Calculated properties

[HSE06+SOC] Föppl-structure lithium peroxide, electrons as charge carriers: maximum PF/τ at 300 K = 7.4 ×10¹⁰ W/(m K² s), maximum PF/τ at 600 K = 21 ×10¹⁰ W/(m K² s), maximum PF/τ at 900 K = 38 ×10¹⁰ W/(m K² s)